Ti2TeS2 [P2_1/m] by DFT-r2SCAN → net magnetic moment 0.05 μB per atom
CuCo2S4 [Fd-3m] by DFT-r2SCAN → permittivity at 633 nm (ε1) 11, permittivity at 633 nm (ε2) 16
PaBeSrN3 [P2_1/m] by DFT-r2SCAN → quadrupole coupling size (Be) 0.883 MHz, highest NQR line (Be) 0.442 MHz, field gradient Vzz (Pa) 73.3 ×10²¹ V/m², field gradient's asymmetry (Pa) 0.39
ScCuTeO6 [P4_2nm] by DFT-r2SCAN → mean Bader charge (Cu) 1.53 e, mean Bader charge (Sc) 2.15 e, mean Bader charge (Te) 3.45 e, mean Bader charge (O) -1.19 e
TiP2 [P4/nmm] by DFT-r2SCAN → permittivity at 633 nm (ε1) 15, permittivity at 633 nm (ε2) 27
Ag9Ge2O8I [C2/m] by DFT-r2SCAN → electrons per atom (filled shells, O 2p) 5.1, band centre from the Fermi level (filled shells, O 2p) -3.85 eV, electrons per atom (filled shells, I 5p) 5.5, band centre from the Fermi level (filled shells, I 5p) -1.92 eV
Zr5TiGa3 [P63/mcm] by DFT-r2SCAN → mean Bader charge (Zr) 0.86 e, mean Bader charge (Ti) 0.52 e, mean Bader charge (Ga) -1.61 e
TcTl2ClF5 [I4mm] by DFT-r2SCAN → Neel temperature 4.2 K, mean field temperature 5.7 K, Curie Weiss temperature -7.8 K, magnon bandwidth 1.2 meV, fastest magnon speed 0.73 km/s, slowest magnon speed 0.48 km/s
AuCu2Pd2 [C2/m] by DFT-r2SCAN → calculated band gap 0.00 eV
InPbKCl6 [P-31c] by r2SCAN+rVV10 → mean Bader charge (K) 0.87 e, mean Bader charge (Pb) 1.35 e, mean Bader charge (In) 1.76 e, mean Bader charge (Cl) -0.66 e
Ca4Au5Ga3 [Cm] by DFT-r2SCAN → calculated band gap 0.00 eV
Ga3Co13 [Amm2] by DFT-r2SCAN → bulk modulus 185 GPa
Ti2MnTl2S6 [C2/m] by r2SCAN shifted to the HSE06 gap → calculated onset above band gap 0.19 eV, onset of direct absorption at 10 per μm 1.46 eV, direct absorption at 589 nm 16 per μm, efficiency of an ideal solar cell 0.5 μm thick by direct absorption 27.2 %
GaAg2Sr2 [C2/m] by DFT-r2SCAN → width of hyperbolic range 0.00 eV, mean interband ε2 from 800 to 2500 nm 32
Cr2YSr3O8 [P1] by r2SCAN+U → distance to the next valence band of its spin 0.17 eV
GaRu4Ti3 [R-3m] by DFT-r2SCAN → states at the Fermi level per eV per atom of its element (Ti 3d) 0.48, states at the Fermi level per eV per atom of its element (Ru 4d) 0.41, states at the Fermi level per eV per atom of its element (Ga 4s) 0.083, states at the Fermi level per eV per atom of its element (Ga 4p) 0.37